We ran GAM on the Nb_{Hf} defect (site 3 of 4) in ordered HfS0.25Se1.75 (Pm) (1 of 8 replaced) (remark: doubtful) and found that its net spin moment of the cell is 1 μB and its largest spin moment on one atom is 0.678 μB. When the Sb_{Te} defect in a sheet of ordered MoS0.5SeTe0.5 (doped with 25% antimony) is calculated with r2SCAN meta-GGA, the net spin moment of the cell is 1 μB and the largest spin moment on one atom is 0.255 μB. We ran optB86b-vdW on the Sb_{Mg} defect in akimotoite (magnesium metasilicate) (R-3) (1 of 14 replaced) and found that its net spin moment of the cell is 0.998 μB and its largest spin moment on one atom is 0.371 μB. We ran r2SCAN meta-GGA on the Dy_{Y} defect in Y6IrO12 (R-3) (1 of 12 replaced) and found that its net spin moment of the cell is 11 μB and its largest spin moment on one atom is 5.019 μB. When the La_{i}[0] defect in CsLa2CuSe4 (Cmcm) (cell size N_atoms = 32) is calculated with DFT (PBEsol), the net spin moment of the cell is 1.062 μB and the largest spin moment on one atom is 0.206 μB. We ran r2SCAN meta-GGA on the Sc_{Mo}[0] defect in Sc2MoO6 (P42/mnm) (cell size N_atoms = 36) and found that its net spin moment of the cell is 2.943 μB and its largest spin moment on one atom is 0.497 μB. We ran DFT (PBEsol) on the V_{Na}[0] defect in sodium manganese trichloride (R-3) (cell size N_atoms = 30) and found that its net spin moment of the cell is 29 μB and its largest spin moment on one atom is 4.441 μB. When the V_{Mg}[0] defect in Fr2MgH4 (I4/mmm) (cell size N_atoms = 63) is calculated with r2SCAN meta-GGA (remark: doubtful: the cell's symmetry or starting geometry may have kept it from a lower structure), the net spin moment of the cell is 2 μB and the largest spin moment on one atom is 0.309 μB. We ran DFT (PBEsol) on the Sr_{W} defect in wolframite-type magnesium tungstate (P2/c) (1 of 8 replaced) and found that its net spin moment of the cell is 4 μB and its largest spin moment on one atom is 0.750 μB. When the Mg_{Na} defect in cubic NaO3Cl (1 of 8 replaced) is calculated with DFT (PBEsol), the net spin moment of the cell is 1 μB and the largest spin moment on one atom is 0.077 μB. When the V_{S}[0] defect (site 2 of 5) in ordered Hf0.75Zr0.25S1.25Te0.75 (Pm) (cell size N_atoms = 24) is calculated with vdW-DF2 (remark: doubtful: the moment doesn't fit the electron count, so bands are partly filled on this k-mesh), the net spin moment of the cell is 1.6 μB and the largest spin moment on one atom is 0.452 μB. When Ge substituting for Al (site 3 of 4) in CdAl4As4S (R3m) (1 in 16) is calculated with DFT-LDA (remark: doubtful: the moment doesn't fit the electron count, so bands are partly filled on this k-mesh), the net spin moment of the cell is 0.617 μB and the largest spin moment on one atom is 0.119 μB.